When the band of the bend of SiH bonded to three Si (6 modes per cell) at the reacting site after the step Si-H* + SiCl4 → Si-SiCl3* + HCl on Si(100)-(2×1), with one H on each dimer atom (1.2 nm² cell) is calculated with r²SCAN+rVV10 (remark: the product may have lower forms), the harmonic band position averaged over modes with intensities as weights is 620 cm^-1 and the ω_harm (D in place of H) is 457 cm^-1.
We ran ωB97X-D3(BJ) on gaseous LaHCl2 (name: dichlorohydridolanthanum) and found that its harmonic frequency 1 of 6 (lowest to highest) is 60 cm^-1, its harmonic frequency 2 of 6 (lowest to highest) is 150 cm^-1, its harmonic frequency 3 of 6 (lowest to highest) is 319 cm^-1, its harmonic frequency 4 of 6 (lowest to highest) is 331 cm^-1, its harmonic frequency 5 of 6 (lowest to highest) is 426 cm^-1 and its harmonic frequency 6 of 6 (lowest to highest) is 1416 cm^-1.